Al3 Ga1 N4 (Pm, #6), (010) biaxial strain, ε = -1%; PBEsol; lowest optical-branch frequency at the BZ center (negative for an imaginary mode): 172.8 cm^-1; average electronic part of the relative permittivity: 4.830; n_avg (long-wavelength limit, mean over directions): 2.198
CuPt-ordered GaAlAs2 (R3m), -1.5% uniaxial strain along [0001]; r²SCAN; lowest optical-branch frequency at the BZ center (negative for an imaginary mode): 64.74 cm^-1
As2 Br1 Cl1 Mg4 (P2/m, #10); PBE; lowest optical-branch frequency at the BZ center (negative for an imaginary mode): -62.66 cm^-1
Hg1 S1 Se1 Zn1 (P3m1, #156), +1.6% biaxial strain parallel to (0001), zero out-of-plane strain; Stillinger-Weber (force field); lowest optical-branch frequency at the BZ center (negative for an imaginary mode): 39.21 cm^-1
cubic CeO₂, (001) biaxial strain, ε = -1%; PBEsol; lowest optical-branch frequency at the BZ center (negative for an imaginary mode): 290.5 cm^-1; average electronic part of the relative permittivity: 7.771; n_avg (long-wavelength limit, mean over directions): 2.788; Δn (ne − no): 0.018; vs experiment: unstrained CeO2 (cubic, Fm-3m): refractive index 2.2 (at 5000 nm); unstrained CeO2 (fluorite, Fm-3m): electronic permittivity 5.31
BaAl2Te4 (I422); rev-vdW-DF2; lowest optical-branch frequency at the BZ center (negative for an imaginary mode): 28.57 cm^-1
Al3 Cu2 Pt1 (Fmm2, #42); MACE-MPA-0 (machine-learned potential); lowest optical-branch frequency at the BZ center (negative for an imaginary mode): 35.92 cm^-1
wurtzite CdSe (P63mc), +1.6% biaxial strain in the (11-20) plane; bond-order (force field); lowest optical-branch frequency at the BZ center (negative for an imaginary mode): 56.27 cm^-1
In1 N4 Sc2 Y1 (R3m, #160); PET-MAD-S 1.6+D3(BJ) (machine-learned potential); lowest optical-branch frequency at the BZ center (negative for an imaginary mode): 108.7 cm^-1
R8 Si; SCC-DFTB (tight binding); lowest optical-branch frequency at the BZ center (negative for an imaginary mode): 133.4 cm^-1
Cd1 Hg1 Se1 Te1 (P3m1, #156), uniaxially strained by -1.5% along [0001]; PBEsol; lowest optical-branch frequency at the BZ center (negative for an imaginary mode): 24.31 cm^-1
Ba3 N1 Sb1 (Pm3̄m, #221), lattice fixed to that of Sr₃NSb; PBEsol; lowest optical-branch frequency at the BZ center (negative for an imaginary mode): -339.1 cm^-1
Pb3 S4 Sn1 (Pm3̄m, #221); PBEsol; lowest optical-branch frequency at the BZ center (negative for an imaginary mode): -84.56 cm^-1
La1 N5 Y4 (R3̄m, #166), (0001) biaxial strain, ε = +1%; PBE; lowest optical-branch frequency at the BZ center (negative for an imaginary mode): 27.62 cm^-1
Al1 Ga1 N4 Sc2 (P3m1, #156); PET-OMAD-S+D3(BJ) (machine-learned potential); lowest optical-branch frequency at the BZ center (negative for an imaginary mode): 101.6 cm^-1
Cl4 In1 Li1 (R3̄m, #166), external pressure of 6 GPa; PET-OMAD-S (machine-learned potential); lowest optical-branch frequency at the BZ center (negative for an imaginary mode): -102.4 cm^-1
Ge1 Si3 (Pmn2₁, #31); PBEsol; lowest optical-branch frequency at the BZ center (negative for an imaginary mode): 95.96 cm^-1
Ir1 Mo1 Si1 (F4̄3m, #216); MACE-MPA-0 (machine-learned potential); lowest optical-branch frequency at the BZ center (negative for an imaginary mode): 224.7 cm^-1
wurtzite AlSb (P6₃mc, #186), +2.4% biaxial strain parallel to (0001), zero out-of-plane strain; PBE; lowest optical-branch frequency at the BZ center (negative for an imaginary mode): 49.10 cm^-1
B1 AlN, (111) biaxial strain, ε = -0.8%; PBE+D2; lowest optical-branch frequency at the BZ center (negative for an imaginary mode): 477.6 cm^-1
B1 ScS, (111) biaxial strain, ε = +4.5%; PBE; lowest optical-branch frequency at the BZ center (negative for an imaginary mode): 270.8 cm^-1
As2 Ga5 N1 P2 (R3m, #160); PET-MAD-S 1.6 (machine-learned potential); lowest optical-branch frequency at the BZ center (negative for an imaginary mode): 52.97 cm^-1
Ge4 Ni1 Pd2 Pt1 (Pm, #6); PET-OMat-S (machine-learned potential); lowest optical-branch frequency at the BZ center (negative for an imaginary mode): 69.61 cm^-1
hexagonal close-packed Ta; SevenNet-0 (machine-learned potential); lowest optical-branch frequency at the BZ center (negative for an imaginary mode): 43.50 cm^-1
Mo1 S2, isolated sheet, -1.2% in-plane biaxial strain; REBO (force field); lowest optical-branch frequency at the BZ center (negative for an imaginary mode): 282.6 cm^-1
Ti2CrN3 (Immm); SevenNet-l3i5 (machine-learned potential); lowest optical-branch frequency at the BZ center (negative for an imaginary mode): 67.25 cm^-1
As2 Cd2 Sr1 (P3̄m1, #164), uniaxially strained by +2% along [11̄00]; PET-MAD-S 1.6 (machine-learned potential); lowest optical-branch frequency at the BZ center (negative for an imaginary mode): 60.24 cm^-1
zincblende InP (F4̄3m, #216), uniaxially strained by -0.5% along [110]; Vashishta (force field); lowest optical-branch frequency at the BZ center (negative for an imaginary mode): 321.3 cm^-1
S2 Ti1 (P3̄m1, #164); optB88-vdW; lowest optical-branch frequency at the BZ center (negative for an imaginary mode): 120.8 cm^-1
cubic BaTiO₃, +2% biaxial strain parallel to (001), zero out-of-plane strain; rigid-ion Morse (force field); lowest optical-branch frequency at the BZ center (negative for an imaginary mode): 179.5 cm^-1
LiAlSn2O6 (R3); rigid-ion Morse (force field); lowest optical-branch frequency at the BZ center (negative for an imaginary mode): 164.4 cm^-1
MgZn3O4 (Cm); MACE-MPA-0 (machine-learned potential); lowest optical-branch frequency at the BZ center (negative for an imaginary mode): 100.2 cm^-1